Simulation summary

We ran r2SCAN shifted to the HSE06 gap on Cs$_{3}$Ga$_{2}$F$_{9}$ (cesium gallium fluoride) (P6$_{3}$/mmc) and found that its direct optical absorption onset E$_{onset}$ at 1 μm⁻¹ is 8.46 eV, its calculated absorption onset relative to the band gap is 0.10 eV, its direct optical absorption onset E$_{onset}$ at 10 μm⁻¹ is 9.14 eV, its absorption coefficient at 589 nm from direct transitions is 0.00 per μm and its maximum theoretical PV efficiency for a 0.5-micrometer-thick absorber (direct absorption only) is 0.0 %.

When SrMnF6 (P-31c) is calculated with r2SCAN+U shifted to the HSE06 gap, the direct optical absorption onset E$_{onset}$ at 1 μm⁻¹ is 5.79 eV, the calculated absorption onset relative to the band gap is 0.10 eV, the direct optical absorption onset E$_{onset}$ at 10 μm⁻¹ is 6.43 eV, the absorption coefficient at 589 nm from direct transitions is 0.00 per μm and the maximum theoretical PV efficiency for a 0.5-micrometer-thick absorber (direct absorption only) is 0.0 %.

We ran r2SCAN+rVV10 shifted to the HSE06 gap on C$_{10}$H$_{17}$Cl$_{4}$N$_{3}$V (P$\bar{1}$) and found that its direct optical absorption onset E$_{onset}$ at 1 μm⁻¹ is 4.44 eV, its calculated absorption onset relative to the band gap is 0.91 eV, its direct optical absorption onset E$_{onset}$ at 10 μm⁻¹ is 4.48 eV, its absorption coefficient at 589 nm from direct transitions is 0.00 per μm and its maximum theoretical PV efficiency for a 0.5-micrometer-thick absorber (direct absorption only) is 0.0 %.

When Rb$_{3}$Sr$_{2}$SbO$_{6}$ (C2/m) is calculated with r2SCAN shifted to the HSE06 gap, the direct optical absorption onset E$_{onset}$ at 1 μm⁻¹ is 4.24 eV, the calculated absorption onset relative to the band gap is 0.38 eV, the direct optical absorption onset E$_{onset}$ at 10 μm⁻¹ is 5.18 eV, the absorption coefficient at 589 nm from direct transitions is 0.00 per μm and the maximum theoretical PV efficiency for a 0.5-micrometer-thick absorber (direct absorption only) is 0.0 %.

When RbTlMnBr4 (P21/m) is calculated with r2SCAN+U+rVV10 shifted to the HSE06 gap, the direct optical absorption onset E$_{onset}$ at 1 μm⁻¹ is 4.71 eV, the calculated absorption onset relative to the band gap is 0.07 eV, the direct optical absorption onset E$_{onset}$ at 10 μm⁻¹ is 4.88 eV, the absorption coefficient at 589 nm from direct transitions is 0.00 per μm and the maximum theoretical PV efficiency for a 0.5-micrometer-thick absorber (direct absorption only) is 0.0 %.

We ran r2SCAN shifted to the HSE06 gap on CaZrSi6O15·2H2O (C2/m) and found that its direct optical absorption onset E$_{onset}$ at 1 μm⁻¹ is 7.25 eV, its calculated absorption onset relative to the band gap is 0.49 eV, its direct optical absorption onset E$_{onset}$ at 10 μm⁻¹ is 7.39 eV, its absorption coefficient at 589 nm from direct transitions is 0.00 per μm and its maximum theoretical PV efficiency for a 0.5-micrometer-thick absorber (direct absorption only) is 0.0 %.

When Mg$_{2}$CdSeS$_{2}$ (Cmc2$_{1}$) is calculated with r2SCAN+rVV10 shifted to the HSE06 gap, the direct optical absorption onset E$_{onset}$ at 1 μm⁻¹ is 3.47 eV, the calculated absorption onset relative to the band gap is 0.03 eV, the direct optical absorption onset E$_{onset}$ at 10 μm⁻¹ is 4.36 eV, the absorption coefficient at 589 nm from direct transitions is 0.00 per μm and the maximum theoretical PV efficiency for a 0.5-micrometer-thick absorber (direct absorption only) is 1.4 %.

When Rb$_{2}$CrBrCl$_{3}$ (Aea2) is calculated with r2SCAN+U+rVV10 shifted to the HSE06 gap, the direct optical absorption onset E$_{onset}$ at 1 μm⁻¹ is 2.92 eV, the calculated absorption onset relative to the band gap is 0.04 eV, the direct optical absorption onset E$_{onset}$ at 10 μm⁻¹ is 2.93 eV, the absorption coefficient at 589 nm from direct transitions is 0.00 per μm and the maximum theoretical PV efficiency for a 0.5-micrometer-thick absorber (direct absorption only) is 5.5 %.

We ran r2SCAN shifted to the HSE06 gap on RbAgO$_{2}$ (rubidium silver oxide) (Cmcm) and found that its direct optical absorption onset E$_{onset}$ at 1 μm⁻¹ is 3.27 eV, its calculated absorption onset relative to the band gap is 0.51 eV, its direct optical absorption onset E$_{onset}$ at 10 μm⁻¹ is 3.88 eV, its absorption coefficient at 589 nm from direct transitions is 0.00 per μm and its maximum theoretical PV efficiency for a 0.5-micrometer-thick absorber (direct absorption only) is 1.9 %.

When C$_{20}$H$_{18}$O$_{2}$ (P$\bar{1}$) is calculated with r2SCAN+rVV10 shifted to the HSE06 gap, the direct optical absorption onset E$_{onset}$ at 1 μm⁻¹ is 4.72 eV, the calculated absorption onset relative to the band gap is 0.02 eV, the direct optical absorption onset E$_{onset}$ at 10 μm⁻¹ is 5.35 eV, the absorption coefficient at 589 nm from direct transitions is 0.00 per μm and the maximum theoretical PV efficiency for a 0.5-micrometer-thick absorber (direct absorption only) is 0.0 %.

When C$_{12}$H$_{44}$N$_{4}$O$_{16}$P$_{4}$ (P$\bar{1}$) is calculated with r2SCAN+rVV10 shifted to the HSE06 gap, the direct optical absorption onset E$_{onset}$ at 1 μm⁻¹ is 8.08 eV, the calculated absorption onset relative to the band gap is 0.33 eV, the direct optical absorption onset E$_{onset}$ at 10 μm⁻¹ is 8.89 eV, the absorption coefficient at 589 nm from direct transitions is 0.00 per μm and the maximum theoretical PV efficiency for a 0.5-micrometer-thick absorber (direct absorption only) is 0.0 %.

We ran r2SCAN shifted to the HSE06 gap on NaBa3NbO6 (R-3c) and found that its direct optical absorption onset E$_{onset}$ at 1 μm⁻¹ is 4.80 eV, its calculated absorption onset relative to the band gap is 0.16 eV, its direct optical absorption onset E$_{onset}$ at 10 μm⁻¹ is 5.13 eV, its absorption coefficient at 589 nm from direct transitions is 0.00 per μm and its maximum theoretical PV efficiency for a 0.5-micrometer-thick absorber (direct absorption only) is 0.0 %.